* Zr8Ga4CN3 (space group No. 164): DFT (r2SCAN) near-Fermi-level density of states (DOS, window half-width ≈ 0.4 eV) 0.332 states/eV per atom